Simulation summary

transition-state theory on HSE06-D3(BJ)//r²SCAN+rVV10 predicts that the reaction SiH4(g) → SiH3* + H* (dissociative adsorption) at the two atoms of one dimer (bare Si and bare Si) on clean Si0.5Ge0.5(001)-2×1 (2.46 nm² cell) (remark: r2SCAN+rVV10 missed its lab check on barriers; one random arrangement of the alloy) has a log10 k_ads→TS (k in s⁻¹) at 800 °C of 10.2 and a log10 k_ads→TS (k in s⁻¹) at 1000 °C of 10.5.
harmonic transition-state theory on RPBE//rev-vdW-DF2 gives *AlH₃Cl → *AlH₃ + *Cl on Al₃Ti(110) (Al-terminated) a log10(k1/s⁻¹), forward step, T = 200 °C of 9.1, a log10(k1/s⁻¹), forward step, T = 300 °C of 9.7, a log10(k1/s⁻¹), forward step, T = 400 °C of 10.2 and a log10 of the reverse rate constant in s⁻¹ at 300 °C, per site at unit coverages of 10.6.